| crystal | space group | functional | result |
|---|---|---|---|
| Ge2 O7 Sr1 V1 | C2 | HSE06 | theoretical min. direct gap 3.35 eV |
| Na3 Nb1 S4 | Fdd2 | HSE06 | theoretical min. direct gap 3.19 eV; theoretical E_gap with SO coupling 3.19 eV |
| Ba2 Cl4 Cu4 O11 Te4 | P-1 | HSE06 | theoretical min. direct gap 2.50 eV; theoretical E_gap with SO coupling 2.45 eV |
| Ce1 La1 Mn2 O2 Sb2 | P4mm | HSE06 | theoretical min. direct gap 1.43 eV |
| benzenesulfonamide | Pc | HSE06 | theoretical min. direct gap 4.93 eV; theoretical E_gap with SO coupling 4.92 eV |
| Cd2 K4 Pb1 Sn1 | Amm2 | HSE06 | theoretical min. direct gap 0.52 eV; theoretical E_gap with SO coupling 0.27 eV; theoretical direct band gap with SOC 0.53 eV |
| Ca2Cr(PO4)2·2H2O | P-1 | HSE06 | theoretical min. direct gap 4.43 eV |
| Ag2 Hg1 S2 Se2 Si1 | C2 | HSE06 | theoretical min. direct gap 1.42 eV; theoretical E_gap with SO coupling 1.24 eV; theoretical direct band gap with SOC 1.37 eV |
| Ca1 Ni2 O18 P4 V2 | Pmc21 | HSE06 | theoretical min. direct gap 2.32 eV |
| K2CuBr2Cl2 | Fmmm | r2SCAN+rVV10 | theoretical min. direct gap 1.14 eV |
| RaCd2P2 | P-3m1 | HSE06 | theoretical min. direct gap 1.24 eV; theoretical E_gap with SO coupling 1.20 eV; theoretical direct band gap with SOC 1.20 eV |
| Br3 Ca1 Cs2 I1 | Immm | HSE06 | theoretical min. direct gap 5.39 eV; theoretical E_gap with SO coupling 5.09 eV; theoretical direct band gap with SOC 5.17 eV |
| Tl2PdAs2Se6 | P-3 | r2SCAN+rVV10 | theoretical min. direct gap 0.40 eV; theoretical E_gap with SO coupling 0.18 eV |
| Ca1 Cl2 F2 | C2/m | HSE06 | theoretical min. direct gap 4.27 eV; theoretical E_gap with SO coupling 4.26 eV |
| N2 W1 Zn1 | P63mc | HSE06 | theoretical min. direct gap 1.92 eV; theoretical E_gap with SO coupling 0.35 eV; theoretical direct band gap with SOC 1.85 eV |
| Al1 Fr2 H6 Na1 | Fm-3m | HSE06 | theoretical min. direct gap 3.23 eV; theoretical E_gap with SO coupling 2.87 eV; theoretical direct band gap with SOC 3.23 eV |